First-principles data

Ca$_{2}$Pd$_{7}$InP$_{3}$ (space group I-4m2) by r2SCAN -> plasma frequency 3.45 eV, rms electron group velocity at E$_{F}$ 4.34 ×10⁵ m/s, ρ·λ 19.2 ×10⁻¹⁶ Ω m², minimum plasma frequency 2.07 eV, maximum plasma energy ħω_p 3.96 eV, resistivity scaling figure of merit ρλ for the best axis 14.4 ×10⁻¹⁶ Ω m²
ErCo4B (space group P6/mmm, No. 191) by r2SCAN -> plasma frequency 3.36 eV, rms electron group velocity at E$_{F}$ 3.05 ×10⁵ m/s, ρ·λ 15.9 ×10⁻¹⁶ Ω m², minimum plasma frequency 2.91 eV, maximum plasma energy ħω_p 4.11 eV, resistivity scaling figure of merit ρλ for the best axis 14.1 ×10⁻¹⁶ Ω m²
ScTa$_{2}$Ru$_{3}$ (space group P4/mmm) by r2SCAN -> plasma frequency 3.83 eV, rms electron group velocity at E$_{F}$ 4.68 ×10⁵ m/s, ρ·λ 17.0 ×10⁻¹⁶ Ω m², minimum plasma frequency 2.29 eV, maximum plasma energy ħω_p 4.40 eV, resistivity scaling figure of merit ρλ for the best axis 13.0 ×10⁻¹⁶ Ω m²
MnPd$_{3}$Ga$_{2}$ (space group P2/m) by r2SCAN -> plasma frequency 4.05 eV, rms electron group velocity at E$_{F}$ 5.50 ×10⁵ m/s, ρ·λ 17.4 ×10⁻¹⁶ Ω m², minimum plasma frequency 3.49 eV, maximum plasma energy ħω_p 4.36 eV, resistivity scaling figure of merit ρλ for the best axis 15.0 ×10⁻¹⁶ Ω m²
Mg$_{5}$PtZn$_{4}$ (space group P4/mmm) by r2SCAN -> plasma frequency 6.90 eV, rms electron group velocity at E$_{F}$ 10.6 ×10⁵ m/s, ρ·λ 11.6 ×10⁻¹⁶ Ω m², minimum plasma frequency 5.27 eV, maximum plasma energy ħω_p 7.59 eV, resistivity scaling figure of merit ρλ for the best axis 10.0 ×10⁻¹⁶ Ω m²
ordered ZnIn$_{1.5}$Ga$_{3.5}$ (space group P2/m) by r2SCAN -> plasma frequency 7.28 eV, rms electron group velocity at E$_{F}$ 10.5 ×10⁵ m/s, ρ·λ 10.4 ×10⁻¹⁶ Ω m², minimum plasma frequency 6.28 eV, maximum plasma energy ħω_p 7.93 eV, resistivity scaling figure of merit ρλ for the best axis 9.19 ×10⁻¹⁶ Ω m²
CoNiSi$_{4}$ (space group P4/mmm) by r2SCAN -> plasma frequency 5.83 eV, rms electron group velocity at E$_{F}$ 9.81 ×10⁵ m/s, ρ·λ 14.6 ×10⁻¹⁶ Ω m², minimum plasma frequency 5.57 eV, maximum plasma energy ħω_p 5.96 eV, resistivity scaling figure of merit ρλ for the best axis 14.0 ×10⁻¹⁶ Ω m²
Ti$_{5}$Pd$_{4}$P$_{4}$ (space group I4/m) by r2SCAN -> plasma frequency 2.49 eV, rms electron group velocity at E$_{F}$ 2.41 ×10⁵ m/s, ρ·λ 20.6 ×10⁻¹⁶ Ω m², minimum plasma frequency 2.38 eV, maximum plasma energy ħω_p 2.55 eV, resistivity scaling figure of merit ρλ for the best axis 20.1 ×10⁻¹⁶ Ω m²